Computed values

## CrNiAuPd (Pmmm)
optB88-vdW results
average DOS within approximately ±0.4 eV of the Fermi level: 0.999 states/eV per atom
spin polarization near E_F: 73.93 %
maximum atom-resolved spin moment: 2.996 Bohr magnetons